cubic perovskite strontium lithium hydride (carriers: holes) was studied in a thermal average over PBEsol's bands (fitted to HSE06's), where its valence-band conductivity effective mass based on HSE06 bands equals 0.356 mₑ.
ScNaS<sub>2</sub> (P6<sub>3</sub>/mmc) (carriers: holes) was studied in a thermal average over PBEsol's bands (fitted to HSE06's, with spin-orbit coupling), where its valence-band conductivity effective mass based on HSE06 bands equals 0.744 mₑ.